Simulation summary

Calculations on the (100) surface of GdFe2Ge2 (space group I4/mmm) (6.0 Å film) with PBEsol yield a mean NN distance of 2.414 Å, a film thickness (nucleus to nucleus) of 4.375 Å and a shortest interatomic distance of 2.226 Å.
Calculations on an ultrathin sheet of C (space group Fmmm, #69) (4 layers) with r2SCAN+rVV10 yield a mean NN distance of 1.417 Å, a distance between the outermost atomic planes of 10.18 Å and an average interlayer spacing of 3.392 Å.